Calculated properties

r²SCAN predicts that Mg14YSn (#187) has a N(E) within ~0.4 eV of EF of 0.478 states/eV per atom.

When bulk In0.5Ga0.5Sb (alloy, F-43m) is measured, the band gap is 0.34 eV. LDA predicts that CuPt-ordered In0.5Ga0.5Sb(11-20) (4.5 Å thick) has a calculated energy gap of 1.00 eV.

PBEsol predicts that a neutral molybdenum monovacancy in Hf2MoFe3 (#166) (24-atom supercell) (remark: not the ground state) has a N(E) within ~0.4 eV of EF of 1.047 states/eV per atom, a spin polarization ratio near the Fermi energy of -17.28 %, a total magnetic moment per cell of 10.28 μ_B and a maximum site-projected spin moment of 1.342 μ_B.

MACE-MPA-0 (machine-learned potential) predicts that lanthanum yttriate(10-11) (#148) (9.8 Å thick) has a γ_surf of 1.25 J/m^2.

r²SCAN predicts that a substitutional chlorine impurity at the oxygen site (site 1 of 2) in Mn2FeMoO6 (#146) (1-in-24 replacement) (remark: doubtful: the cells may differ in a second way, such as a distortion that only some of them made, so their differences needn't come from the stated change) has an energy of substitution of 2.53 eV.

r²SCAN gives Co3Ge2(10-11) (#166) (16.6 Å thick) (remark: doubtful) a γ_surf of 1.40 J/m^2.

r²SCAN predicts that CaSb(10-10) (#194) (16.4 Å thick) has an average distance from each atom to its closest neighbor of 3.057 Å, a film thickness t from the outermost nuclear positions of 14.37 Å and a shortest interatomic contact of 2.872 Å.

HISS gives a sheet of Sn2Mo2S5Se3 (Cm) (2 layers) a calculated lowest direct bandgap of 0.845 eV.

PBEsol gives the (001) surface of Hg3ZrSe2Br6 (P21/c) (6.8 Å film) an ionisation energy of 5.40 eV.

HSE06 predicts that Cd substituting for Ag (site 1 of 3) in CsAg3F6 (P1) (1 in 9) has a calculated largest energy gap near the Fermi level of 1.495 eV, a calculated HOMO-LUMO gap of 1.478 eV, a total magnetic moment per cell of 1 μ_B and a maximum site-projected spin moment of 0.593 μ_B.

HSE12s predicts that a film, in (101) orientation, of Nb2Pt (about 12 Å thick, with hafnium in place of the outermost niobium) has a calculated energy gap of 0.00 eV.

MACE-MPA-0 (machine-learned potential) gives Mn5Al (#65) a G_Hill of 68.80 GPa, an E_Hill of 178.3 GPa, a νH of 0.296, a longitudinal wave velocity of the polycrystalline aggregate of 5.693 km s⁻¹, a S-wave velocity of the polycrystalline material of 3.065 km s⁻¹ and a Debye temperature ΘD from the average sound velocity of 452.6 K.

r2SCAN+D3(BJ)-ATM gives a neutral yttrium monovacancy (site 3 of 3) in Y5HfN6 (#12) (36-atom supercell) a N(E) within ~0.4 eV of EF of 0.023 states/eV per atom.

LDA gives Fe substituting for Mo in MoCu2Al6 (P-3m1) (1 in 4) a N(E) within ~0.4 eV of EF of 0.460 states/eV per atom, a spin polarization ratio near the Fermi energy of -10.81 %, a total magnetic moment per cell of 2.268 μ_B and a maximum site-projected spin moment of 1.934 μ_B.

PET-MAD-S 1.6 (machine-learned potential) gives a substitutional nitrogen impurity at the selenium site in tetragonal copper cadmium germanium selenide (1-in-16 replacement) an energy of substitution of 1.86 eV.

PET-OMat-S (machine-learned potential) gives IrCo (I41/amd) (remark: without LO-TO splitting) a maximum zone-center phonon frequency (no LO-TO splitting) of 220 1/cm.

r²SCAN predicts that Ta5Mo4Ni(1 1 0) (#123) (9.0 Å thick) has an electron work function of 4.69 eV.

r2SCAN+rVV10 predicts that Ir4Ni(0001) (#166) (10.7 Å thick) has an electron work function of 5.61 eV.

r2SCAN+D3(BJ)-ATM gives MgZrPd2(1 1 0) (#225) (11.4 Å thick) a γ_surf of 1.62 J/m^2.

LDA gives Pd2In3Pb (#42) a N(E) within ~0.4 eV of EF of 0.405 states/eV per atom and a mixing enthalpy with respect to I4/mcm PdIn2 and I4/mcm PdPb2 of 6.805 meV per atom.

r²SCAN predicts that CuNi2In (#63) has a volume per atom of 13.0 Å^3/atom.

r2SCAN+rVV10+SOC predicts that a substitutional ruthenium impurity at the iridium site in MgIrZn2 (#139) (1-in-9 replacement) has a N(E) within ~0.4 eV of EF of 0.364 states/eV per atom.

r2SCAN+D3(BJ) predicts that a neutral native rubidium interstitial in RbTaSBr4 (#5) (28 atoms per supercell, pure elements as reference) has an E_f of -0.97 eV.

BLYP predicts that a neutral nitrogen monovacancy (3-fold site) in NaHCN2 (#57) (40-atom supercell) has a total magnetic moment per cell of 0.998 μ_B and a maximum site-projected spin moment of 0.265 μ_B.

r²SCAN predicts that a film, in (110) orientation, of TiRuRhZn (about 8 Å thick, with nickel in place of the outermost rhodium) has an electron work function of 4.47 eV.

r²SCAN gives the (10-10) surface of kotulskite (PdTe) (P63/mmc) (14.4 Å film) a N(E) within ~0.2 eV of EF of 0.457 states/eV per atom.

r²SCAN predicts that Zr3CAs(1 1 0) (#63) (13.3 Å thick) has an average distance from each atom to its closest neighbor of 2.345 Å, a film thickness t from the outermost nuclear positions of 12.18 Å and a shortest interatomic contact of 2.109 Å.

r²SCAN gives a substitutional bromine impurity at the selenium site in La3Se4 (#220) (1-in-16 replacement) a unit cell dimension a of 9.127 Å, a ⟨d⟩ from the doped site to its 9 NNs of 3.369 Å and a per-atom volume change ΔV/V0 of 0.696 %.

PBEsol predicts that a substitutional aluminum impurity at the nickel site (next to 1 Mn and 7 Zn) in MnNi3Zn2 (#164) (1-in-18 replacement) has a N(E) within ~0.4 eV of EF of 0.566 states/eV per atom, a spin polarization ratio near the Fermi energy of -14.94 % and a maximum site-projected spin moment of 3.278 μ_B.

LDA gives MgRuCoSi (#216) a calculated energy gap of 0.00 eV.

TPSS predicts that a neutral Ti-on-Mg antisite (site 2 of 2) in Mg7TiH16 (Fm-3m) (24-atom cell) has a N(E) within ~0.4 eV of EF of 0.129 states/eV per atom, a total magnetic moment per cell of 2.149 μ_B and a maximum site-projected spin moment of 0.716 μ_B.

HSE06 gives Pt5Zn2Al (#55) a N(E) within ~0.4 eV of EF of 0.276 states/eV per atom.